ordered Rb<sub>0.5</sub>Na<sub>0.5</sub>TlSi (P4mm) by hybrid DFT (HSE06) → computed band gap 0.0 eV